Formula  Case  Functional  Remark  Result
Si(100)-(2×1), with one H on each dimer atom, then modified (H replaced by Br: 1.7 per nm²)  recoil ejection of Br from the surface, kick along the outward normal to the Br atom, which has 1 Br-Si bond to the surface and is outermost, 1.18 nm² cell at 0 K  PBEsol on r2SCAN geometries  the same calculation in r2SCAN missed its lab check on differences between elements' cohesive energies  frozen-geometry removal energy E_rem of neutral Br 3.86 eV
rearranged form of amorphous Si3N4 with F and NH  recoil ejection of NH from the surface, kick along the outward normal to the group NH as a whole, which has 2 N-Si bonds to the surface and whose N lies 0.68 Å below the highest atom, 1.16 nm² cell at 0 K  DFT-r2SCAN  not checked against measurements; a learned potential made the glass  frozen-geometry removal energy E_rem of neutral NH 6.86 eV
rearranged form of α-cristobalite SiO2(101) with NH2  recoil ejection of O from the surface, kick along the outward normal to the O atom, which has 2 O-Si bonds to the surface and lies 2.29 Å below the highest atom, 1.63 nm² cell at 0 K  PBEsol on r2SCAN geometries  not checked against measurements  frozen-geometry removal energy E_rem of neutral O 9.66 eV
adsorbate-free Si0.5Ge0.5(100) with p(2×2) dimer buckling  recoil ejection of Si from the surface, kick along the outward normal to the Si atom, which has 3 Si-Ge bonds to the surface and lies 0.88 Å below the highest atom, 1.22 nm² cell at 0 K  HSE06 on r2SCAN geometries  not checked against measurements  frozen-geometry removal energy E_rem of neutral Si 6.00 eV